Computed values

formula; symmetry; case; method; remark; result
SnGe3(11-20) surface; R-3; film 5.2 angstroms in thickness; DFT-HSE06; -; vacuum work function 4.65 eV
TiWCu; -; (100)-oriented film, thickness: approx. 8 Å, indexing: ordered cell, substitution: Ni for outermost Cu; HSE12s; -; electronic DOS in a window of about ±0.2 eV centered on the Fermi energy 0.568 states/eV per atom
ZrOTe; P4/nmm; I substituting for Te, 1 in 8; DFT-r2SCAN; doubtful: it includes the strain energy of another functional's geometry; substitution energy E_sub 0.18 eV
Ga7AlN6P2; Cm; -; B3PW91; -; "computed widest band gap in the vicinity of the Fermi level 1.211 eV; computed energy separation between the highest filled and lowest empty states 1.211 eV"
rock-salt CdS; -; titanium substituting for cadmium, 1 out of 27; DFT-r2SCAN; -; "unit-cell edge length a 5.446 Å; average of the 6 shortest interatomic distances from the doping site 2.580 Å; change in cell volume per atom -0.419 %"
Y6ScGaN8; P2/m; neutral nitrogen self-interstitial, supercell size: 32 atoms; DFT-HSE06; -; "computed widest band gap in the vicinity of the Fermi level 0.208 eV; computed energy separation between the highest filled and lowest empty states 0.000 eV"
Ni3AuSn6(11-20) surface; R-3m; film 6.4 angstroms in thickness; DFT-r2SCAN; -; vacuum work function 4.50 eV
RbBrF2; R-3m; -; DFT (LDA); -; harmonic mean of the directional hole effective masses 2.746 m_0
LaCuO3(010) surface; Pbcm; film 19.0 angstroms in thickness; DFT-PBEsol; -; ionisation energy 4.73 eV
Ca2MnO4; -; (010)-oriented film, thickness: approx. 14 Å, indexing: ordered cell, substitution: Mg for outermost Ca; DFT-PBEsol; -; electron affinity χ 4.61 eV
RuAsSe; P21; carbon substituting for arsenic (site 1 of 2), 1 out of 12; DFT-HSE06; doubtful: a hybrid seldom loses a moment, so this one has probably kept a false state from its start; "computed widest band gap in the vicinity of the Fermi level 1.283 eV; computed energy separation between the highest filled and lowest empty states 0.000 eV; net spin magnetic moment per cell 0.000 μ_B; largest single-site spin moment (m_max) 0.000 μ_B"
SrAuZn3; I4mm; neutral Sr vacancy, 25-atom cell; DFT-PBEsol; -; electronic DOS in a window of about ±0.4 eV centered on the Fermi energy 0.464 states/eV per atom
In2Ga2PSb3(11-20) surface; P3m1; film 8.7 angstroms in thickness; DFT-PBEsol; -; electron affinity χ 3.91 eV
SrBiAs; Cmcm; neutral bismuth vacancy, relative to the pure elements, supercell of 30 atoms; DFT-HSE06; doubtful: it includes the strain energy of another functional's geometry; formation enthalpy 0.58 eV
Ti2CoGa; P4/mmm; -; HSE12; -; electronic DOS in a window of about ±0.4 eV centered on the Fermi energy 0.372 states/eV per atom
CsVCl6(010) surface; C2/m; film 13.8 angstroms in thickness; DFT-PBEsol; -; surface energy per unit area 0.04 J m⁻²